Calculated properties

According to r2SCAN molecular dynamics, the recoil ejection of GeH2 from the surface of Si0.5Ge0.5(100)-(2×1), with one H on each dimer atom, then modified (added HCl: 2.4 per nm²) (kick along the outward normal to the group GeH2 as a whole, which has 2 Ge-Ge bonds to the surface and whose Ge lies 3.11 Å below the highest atom, 1.22 nm² cell at 0 K, one trajectory after a recoil of 5.174 eV) has a greatest force pulling the GeH2 back of 3.23 eV/Å, a rise of the GeH2 at the greatest force of 0.910 Å, an angle of its flight from the normal (as the GeH2 comes clear) of 9 degrees, a kinetic energy of its lateral motion (as the GeH2 comes clear) of 0.01 eV, a kinetic energy of its rotation and vibration (as the GeH2 comes clear) of 0.07 eV and a kinetic energy of the slab (as the GeH2 comes clear) of 0.79 eV.